ZnAlPS(11-20) (R3m), 17.2 Å film | PBEsol | E_surf 0.75 J/m^2
Pd2AgGa(110) (P4/mmm), 8.2 Å film | r2SCAN | E_surf 1.19 J/m^2
ScNbCo2 (P4/mmm), (110) surface, 6.4 Å film | PET-OMat-S (machine-learned potential) | E_surf 1.57 J/m^2
Ca6ZnAl (I4/mmm), (100) surface, 10.5 Å film | WC (remark: doubtful: it includes the strain energy of another functional's geometry) | E_surf 0.76 J/m^2
ZrV2(10-10) (P63/mmc), 8.9 Å film | r2SCAN | E_surf 2.02 J/m^2
hexagonal Ni3In(0001), 8.3 Å film | HSE12s (remark: doubtful: it includes the strain energy of another functional's geometry) | E_surf 0.48 J/m^2
ThPt2 (I4/mmm), (001) surface, 7.2 Å film | PBEsol | E_surf 1.20 J/m^2
Mn2Zr2CGe2 (I4/mmm), (100) surface, 3.8 Å film | MACE-MPA-0 (machine-learned potential) | E_surf 1.66 J/m^2